Simulation summary

According to DFT-PBEsol, the (110) surface of ZrTi4Co (P4/mmm) (4.2 Å film) has a surface energy σ of 1.76 J m-2. According to DFT (LDA), a (001) slab of tetragonal iridium nickel oxide (Ir2NiO6) (P4_2/mnm, no. 136) (9.2 Å slab) (remark: doubtful: it includes the strain energy of another functional's geometry) has a surface energy σ of 3.12 J m-2. At the r2SCAN+SOC level, a (100) slab of tetragonal strontium ruthenium phosphide (SrRuP) (P4/nmm, no. 129) (4.0 Å slab) shows a surface energy σ of 1.19 J m-2. At the DFT-PBEsol level, a (010)-oriented monoclinic Y4N2S2Se surface (C2/m, no. 12) (7.6 Å slab) shows a surface energy σ of 1.19 J m-2.